Calculated properties

According to PET-OMat-S (machine-learned potential), LaMn4In8 intermetallic in I4/mmm has a bulk modulus B0 of 165 GPa. At the PBE level, a nanosheet of hafnium vanadium selenide (Hf2VSe6) shows a lattice parameter a of 3.650 Å, a lattice constant b of 18.97 Å, a mean nearest-neighbor separation of 2.608 Å and an out-of-plane distance between the outermost atoms of 3.231 Å. At the PBE level, magnesium cadmium zinc oxide (MgCdZnO3) in P3m1 (+3% [0001] uniaxial strain) shows a volume of 13.9 A^3/atom. According to LDA, Ga2SeTe in P3m1 has a volume of 26.1 A^3/atom.